{"formula": "In-Ga-Zn oxide (amorphous, 1:1:2 metal atomic ratio)", "case": "O atom (bonded to 1 In, 1 Ga and 2 Zn; to 1 Ga and 3 Zn without the defect; 3.12 Å from the defect) at an O vacancy holding one H (charge -1; as H on metal; the missing O was bonded to 2 In and 2 Zn; nearest metals Zn at 1.6 Å, In at 1.9 Å, Zn at 2.3 Å, In at 2.8 Å and Zn at 3.5 Å)", "xc": "r2SCAN", "remark": "not checked against measurements; a learned potential made the glass; metals trap two of the electrons, and in HSE06 such forms are almost never as stable as charge +1; without the cell's charged background, about 0.2 eV higher per unit of positive charge; with the core hole its sign may differ", "initial-state O 1s core-level shift (CLS) from the mean O binding energy in the defect-free film [eV]": 0.41, "ΔE_B(O 1s, initial state) with respect to the same site in the defect-free cell [eV]": 0.50}